{"formula": "AgFe4Hf", "sg": "F-43m", "xc": "PET-OMat-S (machine-learned potential)", "lowest zone-center optical phonon frequency (negative if imaginary) [cm-1]": 138.9}
{"formula": "FeHfMnSn2", "sg": "I-4m2", "xc": "PET-OMat-S (machine-learned potential)", "lowest zone-center optical phonon frequency (negative if imaginary) [cm-1]": 24.84}
{"formula": "MnRhNiIn", "sg": "Pmmm", "xc": "DFT-PBEsol", "lowest zone-center optical phonon frequency (negative if imaginary) [cm-1]": 114.4}
{"formula": "ordered Hf0.5Zr0.5STe", "case": "sheet", "xc": "DFT-PBEsol", "lowest zone-center optical phonon frequency (negative if imaginary) [cm-1]": 63.00}